| Crystal | Space group | Case | Functional | Electron affinity χ [eV] |
|---|---|---|---|---|
| rutile GeO2 | P42/mnm | (001) surface, 4.3 Å film | HSE06@PBE | 6.04 |